Computed values

Q: What does PET-OMat-S+D3(BJ) (machine-learned potential) give for Mg₅PbTeSSe₄ [Cm]?
A: The E_f is -1.00 eV per atom.

Task: estimate the DFT (r2SCAN) result for ordered Hf₀.₅Zr₀.₅O₂ [I4₁/a] (remark: doubtful: it includes the strain energy of another functional's geometry).
Answer: E_f -3.82 eV per atom

Task: estimate the DFT-LDA result for ordered Na₀.₅Li₀.₅Ta₀.₅Nb₀.₅O₃ [R3].
Answer: E_f -2.96 eV per atom

Q: What does PET-OMAD-S (machine-learned potential) give for ordered Al₀.₅Ga₀.₅P₀.₂₅Sb₀.₇₅ [Amm2]?
A: The E_f is -0.16 eV per atom.

Task: estimate the vdW-DF-C09 result for PbMg₄Ba₂Sb₃ [P-4m2] (remark: doubtful: it includes the strain energy of another functional's geometry).
Answer: E_f -0.60 eV per atom

Task: estimate the DFT (PBEsol) result for Pd₃PtGe₂Si₂ [Pm].
Answer: E_f -0.57 eV per atom

Q: What does PET-OMat-S (machine-learned potential) give for a two-dimensional (2D) nanosheet of GST124 [R3m] (number of layers: 1) (remark: doubtful: it includes the strain energy of another functional's geometry)?
A: The E_f is -0.09 eV per atom.

Q: What does DFT (PBEsol) give for AlCu₂ScO₄ [C2/m]?
A: The E_f is -2.23 eV per atom.

Task: estimate the revPBE+D3(BJ) result for L11 silver antimony telluride.
Answer: E_f -0.09 eV per atom
When AgSbTe2 (Fm-3m) is measured, the formation enthalpy is -44.5 kJ/mol, or -0.115 eV/atom (298 K, EMF).

Q: What does DFT (PBEsol) give for Zr₂HfCN₂ [P-3m1]?
A: The E_f is -1.67 eV per atom.

Q: What does DFT (r2SCAN) give for Si₂AsP₃O₁₄ [P1] (remark: doubtful: it includes the strain energy of another functional's geometry)?
A: The E_f is -2.15 eV per atom.

Q: What does DFT (PBEsol) give for ordered Li₂CdSn₀.₅Ge₀.₅S₄ [Pm]?
A: The E_f is -0.87 eV per atom.

Q: What does DFT (PBEsol) give for Ag₂Pd [C2/m]?
A: The E_f is -0.05 eV per atom.

Q: What does DFT (PBEsol) give for Rh₂EuAs₂ [I4/mmm]?
A: The E_f is -0.86 eV per atom.

Q: What does PET-OMat-S (machine-learned potential) give for Al₅GaAs₆ [C2/m]?
A: The E_f is -0.16 eV per atom.

Q: What does revPBE+D3(BJ) give for ordered Si₀.₅Ge₂.₅N₄ [Pm]?
A: The E_f is -0.24 eV per atom.

Task: estimate the PBE+D3(BJ) result for AgLi₂Br₃ [C2/m] (remark: doubtful: it includes the strain energy of another functional's geometry).
Answer: E_f -1.30 eV per atom

Q: What does DFT-LDA give for a sheet of rhombohedral Bi2Se3 [R-3m] (1 layer)?
A: The E_f is -0.36 eV per atom.

Q: What does DFT (r2SCAN) give for ordered Mg₀.₅Cd₁.₅Sn₀.₅Si₀.₅O₄ [R3m]?
A: The E_f is -1.91 eV per atom.

Q: What does optB88-vdW give for Ca2SnGe [Amm2] (remark: doubtful: it includes the strain energy of another functional's geometry)?
A: The E_f is -0.74 eV per atom.

Q: What does MS2 give for AgAlTe2 [I-42d] (remark: doubtful: it includes the strain energy of another functional's geometry)?
A: The E_f is -0.35 eV per atom.

Task: estimate the RPBE result for ordered Mg₀.₅Cd₀.₅SnO₃ [R3] (remark: doubtful: it includes the strain energy of another functional's geometry).
Answer: E_f -1.50 eV per atom

Task: estimate the PET-MAD-S 1.6+D3(BJ) (machine-learned potential) result for ordered In₀.₈₇₅Ga₀.₁₂₅Se [Pm].
Answer: E_f -0.67 eV per atom

Q: What does revTPSS give for BiSnSbTe₄ [R3m] (remark: doubtful: it includes the strain energy of another functional's geometry)?
A: The E_f is -0.23 eV per atom.